Computed values

crystal & symmetry & system & theory & remark & result \\
\hline
CoSi (cobalt monosilicide) & P213 & Cl interstitial defect, preferred site, Cl with 2 Co and 2 Si as neighbors, host Si displaced from regular lattice positions & r2SCAN & rough, from a coarse k-mesh & trace of the relaxation volume tensor 24.3 Å3 \\
Si–N bond cleavage in SiF3-NHBH2 (a cluster model of SiBN) by HF in aqueous solution & - & 3 added explicit waters, c(etchant) = 1 mol/L, along the associative path & ωB97M-V/SMD//B3LYP-D4 & this method missed its lab check & electronic energy ΔE of the prereaction complex referenced to the free reactants -23.0 kJ/mol; ΔE_elec of TS1 (Si–F formation, 2 H transfers) vs. separated reactants -18.1 kJ/mol; electronic energy of adduct IM1 with respect to the separated reactants -58.8 kJ/mol; electronic energy of TS2 (2 H transfers) relative to the separated reactants -9.1 kJ/mol; relative electronic energy of the second intermediate (adduct, separated reactants set to zero) -37.8 kJ/mol; electronic energy of the third saddle point (Si-N breaking) relative to the separated-reactant limit -34.1 kJ/mol \\
amorphous SiO2 surface at a coverage of 4.1 OH per nm² & - & O atom (in C8H20HfO4; bonded to C and Hf; one of 3 alike) of reacted Hf(OEt)4 (split into C6H15HfO3 (on O) and C2H5O (on Si)), adsorbed at an areal density of 0.34/nm² & PBEsol ΔSCF on r²SCAN+rVV10 geometries & not checked against measurements; one small patch, and a learned potential made the glass; the surface is metastable, as it has a lower form; other products may be lower & core-level O 1s binding-energy shift (relative to O bonded to C and Hf in gaseous Hf(OEt)4, a mean over 4 such atoms) -0.33 eV \\
amorphous In-Ga-Zn oxide (In:Ga:Zn = 3:2:1) & - & In atom (neighbours O at 2.14, 2.14, 2.15, 2.18 and 2.22 Å; nearest metal Ga at 3.03 Å; 2.02 Å from the defect) at an O vacancy (charge +2; the missing O was bonded to 3 In; nearest metals In at 2.0 Å, In at 2.3 Å, In at 2.4 Å, Ga at 3.1 Å and Ga at 3.4 Å) & LAK on r²SCAN geometries & such values missed their lab check, which had only other elements; a learned potential made the glass & ¹¹⁵In NMR quadrupolar coupling parameter C_Q 228 MHz; EFG asymmetry parameter η 0.50 \\
theta-aluminum(III) oxide & C2/m & O-site N, on O bonded to 3 Al at 1.83 Å on average, magnetization 1 μB per cell at charge +2 and 0 μB per cell at charge +1, not the lowest-energy form at charge +1 & r2SCAN & this method missed its lab check & (2+/+) thermodynamic transition level above the valence band edge 0.76 eV; (2+/+) thermodynamic transition level below the conduction band edge 4.81 eV \\
Si dangling bond (backed by three C) with added OH near the interface of Al2O3 on 4H-SiC(0001) & - & at a depth of 0.9 Å in 4H-SiC, measured from interface 1 between its Si face (0001) and Al2O3 & r2SCAN & one site in one model; the site was built around H, so may be tight; a lower structure may be missing; the passivant also bonds to other atoms; its depth differs with its charge; not checked against measurements & passivation reaction energy (negative if exothermic) exchanging atoms with O2 molecules and H2 molecules (Fermi level at mid-gap of 4H-SiC) -4.64 eV; passivation energy ΔE_pass with H2O as precursor and 1/2 H2 as by-product (negative = exothermic), E_F at midgap of 4H-SiC -2.15 eV \\
the reaction Cu(dmap)2* → Cu(dmap)* + dmap* on Al-terminated θ-CuAl2(001) precovered with 16.4 H per nm² & - & 1.83 nm² cell, dmap: 1-dimethylamino-2-propoxide & optB88-vdW//rev-vdW-DF2 & the same calculation in rev-vdW-DF2 missed its lab check on clean surfaces' barriers; the surface itself rearranges; the layer rearranges into a higher form than its reference, and a lower one may exist; may include a further rebuilding of the surface; the clean surface's value is doubtful; it binds differently on the clean surface; the top lies below the separated reactants or products & coverage-induced shift of the transition-state energy from its clean-surface value, both relative to the gas phase 1.16 eV \\
Al-site Ni at the commensurate RuAl(110)/TiN(111) heterointerface, Ti-terminated on the TiN side & - & solute at the most open of the Al sites, 1.64 nm² of interface per solute, matching 13:21 surface unit cells, rotated 11.3°, TiN at 1.7% and -1.2% strain & r2SCAN & not checked against measurements; an idealized interface, with no sites tried inside the TiN & E_seg relative to a substitutional site in bulk RuAl (negative if bound) -0.31 eV \\
the reaction Ru(Me-amd)2(CO)2* → Ru(Me-amd)2(CO)* + CO* on Ru(10-15) precovered with 1.8 Me-amd per nm² & - & 1.69 nm² cell, Me-amd: N,N'-dimethylacetamidinate & rev-vdW-DF2 & this method missed its lab check on clean surfaces' barriers & activation barrier relative to the adsorbed reactant 0.48 eV \\
solid Mo(C5H8N2)(CO)5 (C5H8N2 has SMILES Cn1[c-][n+](C)cc1) & - & molecular crystal, space group Cc, 4 formula units per primitive cell, hypothetical packing copied from the Cr analogue & r²SCAN-D4//rev-vdW-DF2 & the same calculation in rev-vdW-DF2 missed its lab check on differences between like compounds; melting and decomposition are ignored; this method overstates metal-organics' vapor pressures, on average over tenfold & log10 of the 25 °C saturation vapor pressure in Pa 0.0; log10 of the 75 °C saturation vapor pressure in Pa 2.5; log10 of the 125 °C saturation vapor pressure in Pa 4.4; sublimation point at 1 Torr 339 K \\
all-amorphous SiO2-on-InGaZnO4 stack & - & Ga atom (bonded to 4 O at 1.86 to 2.02 Å and 1 F at 1.97 Å; bonded to the added F; 2.4 Å into the amorphous InGaZnO4 from the interface) at an O vacancy with added H and F (charge +2; 2.9 Å into the amorphous InGaZnO4 from the interface) in a stack & r²SCAN ΔSCF on HSE06 geometries & atoms' shifts narrowly missed their lab check; one small model of the interface; includes a wider rearrangement of the stack & Ga 2p core-level shift with respect to the mean binding energy in the interior of a-InGaZnO4 without the defect 1.04 eV \\
beta-trisilicon tetranitride & - & Si-site Ge paired with Si-site Hf, charge -2, atom: N with 1 Si at 1.65 Å, 1 Hf at 1.92 Å and 1 Ge at 1.93 Å, 1.8 Å from the defect & HSE06 ΔSCF on r²SCAN geometries & such values missed their lab check & ΔE_B(N 1s) relative to the same site in the perfect lattice -2.82 eV; N 1s XPS chemical shift vs. the mean of all nitrogen sites in the defect-free crystal -2.72 eV \\